Task: estimate the MGGAC result for Sc₃Si(110) surface in Pnma (t_film = 8.2 Å).
Answer: work function 3.27 eV

Task: estimate the PBEsol result for the (001) surface of MnIr4 in I4/m (3.8 Å film) (remark: not the ground state).
Answer: work function 5.41 eV

Task: estimate the HSE06 result for CrAl₈(001) surface in I4/mmm (t_film = 3.9 Å).
Answer: work function 4.50 eV

Q: What does v2-sregTM give for WSTe(110) surface in F4̄3m (t_film = 9.0 Å)?
A: The work function is 4.89 eV.

Task: estimate the r2SCAN+rVV10 result for Y₅Ru₄Ni(101) surface in P4/mmm (t_film = 13.2 Å).
Answer: work function 3.30 eV

Q: What does r2SCAN give for the (110) surface of Zr2Co2Sn in Cmmm (7.4 Å film)?
A: The work function is 3.52 eV.

Q: What does PBEsol give for CrCo₄(001) surface in I4/m (t_film = 3.4 Å) (remark: doubtful: the cells may be in different spin or electronic states, so their differences needn't come from the stated change)?
A: The work function is 4.81 eV.

Task: estimate the MGGAC result for NbWB(001) surface in Cmcm (t_film = 6.3 Å).
Answer: work function 3.80 eV